Simulation summary

crystal, space group, functional, photon-energy span of the clear window above the plasmon [eV]
Sc3SeS2, No. 71, r²SCAN, 0.00